{"compound": "ZrSn3S7Se", "space_group": "R3m", "method": "PET-OMat-S (machine-learned potential)", "formation energy [eV/atom]": -0.6}
{"compound": "monoclinic Pb2SnTa9", "space_group": "C2/m, #12", "method": "DFT (r2SCAN)", "remark": "doubtful", "energy of mixing from Ta3Sn and Ta3Pb in the P4/mmm structure [meV/atom]": -1.571}